[r2SCAN+rVV10] C16H20O2P2 (P21/c): effective mass of electrons along the crystallographic b axis = 4.0 m₀, electron mass parallel to the a-axis = 4.4 m₀